Calculated properties

## tetragonal BeCdSn2As4 (I-4), As vacancy (VAs)
hybrid DFT (HSE06) results
transition level above valence band (+1/0): 0.08 eV
transition level below conduction band (+1/0): 0.76 eV
transition level above valence band (0/-1): 0.33 eV
transition level below conduction band (0/-1): 0.51 eV

## rhombohedral Sr2Au6Al3 (R-3c)
DFT (r2SCAN) results
quadrupole coupling size (Au): 293 MHz
highest NQR line (Au): 156 MHz

## orthorhombic SrAg2TiS4 (I222)
DFT (r2SCAN) results
rms displacement along one axis at 0 K (Ag): 0.055 Å
rms displacement along one axis at 0 K (Sr): 0.052 Å
rms displacement along one axis at 0 K (Ti): 0.048 Å
rms displacement along one axis at 0 K (S): 0.059 Å

## cubic K2LiGaF6 (Fm-3m), Ni-for-Li substitution (NiLi), in the growth regime where the defect forms most readily
r2SCAN with HSE06 band edges results
remark: further charges may be stable
formation energy with Fermi level in mid gap: -0.35 eV